First-principles data

Formula	System	Functional	Remark	Result
ZrBr2–Br bond-breaking step ZrBr3* → ZrBr2* + Br* on Al-terminated D023-ZrAl3(110)	-	r²SCAN+rVV10//rev-vdW-DF2	the same calculation in rev-vdW-DF2 missed its lab check	activation barrier from the adsorbed reactant 0.29 eV
reaction Rh(MeCp)(chd)* → Rh(chd)* + (MeCp)* on Rh(111) precovered with 5.7 NH per nm²	1.57 nm² cell, chd: 1,3-cyclohexadiene	RPBE//rev-vdW-DF2	the barrier may be far too high, as the path may not begin at the reactant's lowest pose; DFT didn't follow the whole path; the reactant is unbound in this method, so this means little	activation barrier from the adsorbed reactant 2.55 eV
reaction Ir(cod)(Cp)* → Ir(cyclo[CCH2CH2CHCHCH2CH2CH])(Cp)* + H* on Ir(211) precovered with 5.5 H per nm²	1.82 nm² cell, cod: 1,5-cyclooctadiene	rev-vdW-DF2	this method missed its lab check on clean surfaces' barriers; an adsorbate's ring lies on the surface, and has nearly left its metal; the barrier may be far too high, as the path may not begin at the reactant's lowest pose	activation barrier from the adsorbed reactant 0.53 eV
SiH3N(C(CH3)(NCH(CH3)2))(CH(CH3)2)* decomposition to SiH3* and iPr-amd* on CoSi2(110) with Co/Si termination	iPr-amd: N,N'-diisopropylacetamidinate	r²SCAN+rVV10//rev-vdW-DF2	the same calculation in rev-vdW-DF2 missed its lab check; a lower, chelated state may have been missed; the path may rise further; it probably has a faster way to split; only an estimate, as no saddle converged	activation barrier from the adsorbed reactant 0.01 eV
reaction Ru(C2H5)Cp(CO)2* → Ru(C2H5)(CO)2* + (Cp)* on Ru(10-15) precovered with 8.9 NH per nm²	1.69 nm² of surface per periodic cell	optB88-vdW//rev-vdW-DF2	the same calculation in rev-vdW-DF2 missed its lab check on clean surfaces' barriers; the barrier may be too high, as the path starts above the reactants' lowest state; only an estimate, as no saddle converged	activation barrier from the adsorbed reactant 2.45 eV; energy of the transition state relative to the gas-phase reactant 0.90 eV
reaction Mo(PhEt)2* → Mo(PhEt)* + PhEt* on Mo(111)	PhEt: ethylbenzene	optB88-vdW//rev-vdW-DF2	the same calculation in rev-vdW-DF2 missed its lab check; an adsorbate's ring lies on the surface, and has nearly left its metal	activation barrier from the adsorbed reactant 0.10 eV
Al(CH3)3Cl_ads → Al(CH3)3_ads + Cl_ads on aluminum-terminated NiAl(100)	-	r²SCAN+rVV10//rev-vdW-DF2	the same calculation in rev-vdW-DF2 missed its lab check; a bond is so stretched that an adsorbate may be little more than its pieces	activation barrier from the adsorbed reactant 0.00 eV
the reaction C2H4* → CH2CH* + H* on Al/Cu-terminated η2-CuAl(001) (axes b < c < a)	-	rev-vdW-DF2	this method missed its lab check	activation barrier from the adsorbed reactant 1.34 eV; energy of the transition state relative to the gas-phase reactant -0.04 eV